First-principles data

Crystal	Symmetry	System	measured	Theory	Result
CrSi2-type niobium digermanide	-	-	formation enthalpy = -20.8 kcal/mol (298 K)	revTPSS	formation energy -0.52 eV per atom
monoclinic ScGa3N4	Cm, monoclinic	native Ga interstitial (Ga_i)	-	r2SCAN, against HSE06's band edges	trap depth of the deepest defect level, relative to the nearest band edge 1.09 eV